Computed values

Compound	Space group	Case	Theory	Ionization energy [eV]
monoclinic K$_3$LaF$_6$	C2/m	(010) facet, 13.3 Å thick layer	PBEsol	7.23
cubic NaCaP	F-43m	(110) facet, 4.7 Å thick layer	optB88-vdW	3.77
AcTlSe2	R-3m	(10-10) surface, 13.0 Å film	PBEsol	4.62
tetragonal AgCu$_2$PSe$_4$	I-42m	(100) facet, 11.4 Å thick layer	r²SCAN	5.46
scheelite-type RbO$_4$I	-	(001) facet, 12.9 Å thick layer	TM	7.70
tetragonal Ba$_2$HfSe$_4$	I4/mmm	(100) facet, 12.8 Å thick layer	PBEsol	4.47
monoclinic Mg$_3$MoN$_4$	C2/m	(001) facet, 12.1 Å thick layer	TASK	4.00
AlSiO$_3$	-	thin film exposing the (10-10) face, ≈8-Å-thick layer with the outermost O substituted by S, indices in the ordered crystal's lattice basis	rVV10	5.76